DFT results

crystal; system; method; remark; result
initially bare Rh(100), after adsorbing 0.9 F per nm²; reaction HF(g) → F(surface) + 1/2 H2(g), 1.15 nm² cell; r2SCAN+rVV10; "this method missed its lab check; its electronic state is in doubt"; cumulative average reaction energy up to this coverage, starting from zero -0.32 eV
4H-SiC(000-1) surface with every top C atom bearing one H, once 24.4 O/nm² have been adsorbed; reaction O(g) → O(surface), 0.98 nm² slab cell; HSE06//r2SCAN+rVV10; "r2SCAN+rVV10 missed its lab check on metals; a rebuilt layer, which a real surface needn't reach; on the hexagonally stacked one of this polytype's two terraces"; cumulative average reaction energy up to this coverage, starting from zero -5.73 eV
I-adsorbed Al(100) (θ = 3.1 I/nm², initially adsorbate-free surface); reaction 1/2 I2(g) → I(surface), 1.27 nm² slab cell; RPBE//r2SCAN+rVV10; "r2SCAN+rVV10 missed its lab check; a rebuilt layer, which a real surface needn't reach"; "cumulative average reaction energy up to this coverage, starting from zero -1.13 eV; mean differential reaction energy over the coverage step from 0.8 per nm² to this coverage -1.18 eV"
F-modified monoclinic ZrO2(001) carrying 7.5 bridging F per nm², after each of 1.9 O per nm² was replaced by 2 F; reaction O(surface) + 2 HF(g) → 2 F(surface) + H2O(g), 1.07 nm² slab cell; HSE06//r2SCAN+rVV10; "not checked against measurements; a rebuilt layer, which a real surface needn't reach"; "cumulative average reaction energy up to this coverage, starting from zero -1.56 eV; mean differential reaction energy over the coverage step from 0.9 per nm² to this coverage -1.52 eV"
initially bare m-WO3(001) after substitution of 3.7 O/nm² by 2 Cl per O removed; reaction O(surface) + Cl2(g) → 2 Cl(surface) + 1/2 O2(g), 1.08 nm² slab cell; rev-vdW-DF2//r2SCAN+rVV10; not checked against measurements; cumulative average reaction energy up to this coverage, starting from zero 0.10 eV
bare 2×2-reconstructed Si(111) containing adatoms and rest atoms, following bromine adsorption to 3.9 × 10¹⁴ cm⁻²; reaction 1/2 Br2(g) → Br(surface), 1.53 nm² slab cell; HSE06//r2SCAN+rVV10; r2SCAN+rVV10 missed its lab check on metals; "cumulative average reaction energy up to this coverage, starting from zero -2.31 eV; mean differential reaction energy over the coverage step from 2.6 per nm² to this coverage -2.29 eV"
hydroxylated α-Al2O3(1-102), with 4.1 terminal OH and 4.1 bridging OH per nm², after adsorbing 6.6 HF per nm²; reaction HF(g) → HF(surface, split or whole), 1.22 nm² cell; r2SCAN+rVV10; "not checked against measurements; a rebuilt layer, which a real surface needn't reach; the starting surface has a lower form"; "cumulative average reaction energy up to this coverage, starting from zero -1.98 eV; mean differential reaction energy over the coverage step from 4.9 per nm² to this coverage -1.17 eV"
Ge(111) terminated with 1 ML Cl (one per top Ge atom) and carrying an extra 1.6 Cl/nm²; reaction Cl(g) → Cl(surface), 1.25 nm² slab cell; RPBE//r2SCAN+rVV10; "r2SCAN+rVV10 missed its lab check on metals; a rebuilt layer, which a real surface needn't reach"; cumulative average reaction energy up to this coverage, starting from zero -1.45 eV
S-adsorbed W(110) (θ = 14.2 S/nm², initially adsorbate-free surface); reaction 1/2 S2(g) → S(surface), 0.85 nm² slab cell; r2SCAN+rVV10; "this method missed its lab check; a rebuilt layer, which a real surface needn't reach"; "cumulative average reaction energy up to this coverage, starting from zero -2.64 eV; mean differential reaction energy over the coverage step from 10.6 per nm² to this coverage -0.54 eV"
diamond(100)-(2×1), with one H on each dimer atom, after adsorbing 15.8 O per nm²; reaction O(g) → O(surface), 1.01 nm² cell; HSE06//r2SCAN+rVV10; r2SCAN+rVV10 missed its lab check on metals; cumulative average reaction energy up to this coverage, starting from zero -4.30 eV
originally bare ZrN(100) in which 4.8 N per nm² were replaced by 2 O apiece; reaction N(surface) + O2(g) → 2 O(surface) + 1/2 N2(g), 0.84 nm² slab cell; RPBE//r2SCAN+rVV10; "not checked against measurements; a rebuilt layer, which a real surface needn't reach"; cumulative average reaction energy up to this coverage, starting from zero -5.91 eV
TiO2-terminated (001) face of tetragonal SrTiO3, bare to begin with, after each of 0.8 O per nm² is replaced by 2 Cl; reaction O(surface) + 2 HCl(g) → 2 Cl(surface) + H2O(g), 1.21 nm² slab cell; RPA@PBEsol//r2SCAN+rVV10; not checked against measurements; cumulative average reaction energy up to this coverage, starting from zero -1.97 eV